monoclinic Nb3Ta2HfN6 (No. 8) | r²SCAN (remark: doubtful: it includes the strain energy of another functional's geometry) | mixing enthalpy with respect to C2/m HfNb5N6 and C2/m HfTa5N6: -9.406 meV per atom